pristine p(2×2)-reconstructed Ge(100) with buckled dimers, surface Ge atom (bonded to 3 Ge, and to N of the adsorbate; 0.3 Å below the adsorbate-free surface's top heavy atom) beside reacted Ta(NMe2)5 (split into C8H24N4Ta (on Ge) and C2H6N (on Ge)), coverage 0.78 per nm² by r²SCAN ΔSCF on r²SCAN+rVV10 geometries (remark: its lab check passed, but had no case like this; a 3p hole stands in for the 3d one; other products may be lower) => Ge 3d5/2 BE (vs. E_vac of the adsorbate-free surface, one-point calibration to experiment) 33.79 eV, Ge 3d5/2 BE shift from the substrate signal -0.01 eV, ΔBE_initial(Ge 3d5/2) vs. substrate peak -0.19 eV, final-state (screening) contribution to the Ge 3d5/2 binding energy shift from the substrate line 0.18 eV
Si0.5Ge0.5(100)-p(2×2) (clean, asymmetric-dimer model), surface Ge atom (bonded to 3 Si, and to Hf of the adsorbate; 0.2 Å below the adsorbate-free surface's top heavy atom) beside reacted HfCp(NMe2)3 (split into C9H17HfN2 (on Ge) and C2H6N (on Si)), coverage 0.82 per nm² by PBEsol ΔSCF on r²SCAN+rVV10 geometries (remark: its lab check passed, but had no case like this; one random arrangement of the alloy; a 3p hole stands in for the 3d one; other products may be lower) => Ge 3d5/2 BE (vs. E_vac of the adsorbate-free surface, one-point calibration to experiment) 33.57 eV, Ge 3d5/2 BE shift from the substrate signal -0.36 eV